YAu3Ga2 (space group C2/m) was studied in r2SCAN meta-GGA, where its elastic constant (C46) equals -5.5 GPa.
Cr5(PO4)4 (space group P-1) was studied in r2SCAN+U, where its elastic constant (C24) equals 27.7 GPa, its elastic constant (C25) equals 7.7 GPa, its elastic constant (C26) equals 14.5 GPa, its elastic constant (C34) equals 20.4 GPa, its elastic constant (C35) equals -3.1 GPa and its elastic constant (C36) equals 10.8 GPa.
Ba2VO2F5 (space group P-1) was studied in r2SCAN meta-GGA, where its elastic constant (C24) equals 3.2 GPa, its elastic constant (C25) equals -7.9 GPa, its elastic constant (C26) equals -1.3 GPa, its elastic constant (C34) equals 8.6 GPa, its elastic constant (C35) equals 0.9 GPa and its elastic constant (C36) equals -1.6 GPa.
wollastonite (monocalcium silicate) (space group P-1) was studied in r2SCAN meta-GGA, where its elastic constant (C11) equals 191 GPa, its elastic constant (C12) equals 55.8 GPa, its elastic constant (C13) equals 55.6 GPa, its elastic constant (C22) equals 207 GPa, its elastic constant (C23) equals 71.6 GPa and its elastic constant (C33) equals 167 GPa.
ScNi4Ir (space group F-43m) was studied in r2SCAN meta-GGA, where its elastic constant (C11) equals 326 GPa, its elastic constant (C12) equals 143 GPa and its elastic constant (C44) equals 103 GPa.
Within r2SCAN meta-GGA, CaMgPd2In4 (space group Amm2) is found to have an elastic constant (C11) of 98.9 GPa, an elastic constant (C12) of 66.5 GPa, an elastic constant (C13) of 57.4 GPa, an elastic constant (C22) of 99.8 GPa, an elastic constant (C23) of 55.1 GPa and an elastic constant (C33) of 101 GPa.
Within r2SCAN meta-GGA, CoNi2 (space group P21/m) is found to have an elastic constant (C11) of 367 GPa, an elastic constant (C12) of 167 GPa, an elastic constant (C13) of 126 GPa, an elastic constant (C22) of 378 GPa, an elastic constant (C23) of 133 GPa and an elastic constant (C33) of 406 GPa.
C8H12CdCl2N6O6 (space group P-1) was studied in r2SCAN+rVV10, where its elastic constant (C44) equals 11.4 GPa, its elastic constant (C55) equals 7.6 GPa, its elastic constant (C66) equals 6.1 GPa, its elastic constant (C14) equals -1.1 GPa, its elastic constant (C15) equals 0.0 GPa and its elastic constant (C16) equals 2.1 GPa.
Within r2SCAN+rVV10, C22H16N2 (space group P-1) is found to have an elastic constant (C24) of -11.5 GPa, an elastic constant (C25) of 11.0 GPa, an elastic constant (C26) of -18.9 GPa, an elastic constant (C34) of -0.9 GPa, an elastic constant (C35) of -0.6 GPa and an elastic constant (C36) of -2.2 GPa.
Within r2SCAN+U, Mn3CrSn2(PO4)6 (space group P1) is found to have an elastic constant (C11) of 196 GPa, an elastic constant (C12) of 111 GPa, an elastic constant (C13) of 99.3 GPa, an elastic constant (C22) of 212 GPa, an elastic constant (C23) of 118 GPa and an elastic constant (C33) of 212 GPa.
Within r2SCAN+U, WMoF6 (space group R-3) is found to have an elastic constant (C11) of 40.8 GPa, an elastic constant (C12) of 6.7 GPa, an elastic constant (C13) of 27.8 GPa, an elastic constant (C33) of 56.5 GPa, an elastic constant (C44) of 35.9 GPa and an elastic constant (C14) of -17.8 GPa.
Bi2MgSnO6 (space group P21/c) was studied in r2SCAN meta-GGA, where its elastic constant (C11) equals 239 GPa, its elastic constant (C12) equals 98.2 GPa, its elastic constant (C13) equals 106 GPa, its elastic constant (C22) equals 220 GPa, its elastic constant (C23) equals 110 GPa and its elastic constant (C33) equals 226 GPa.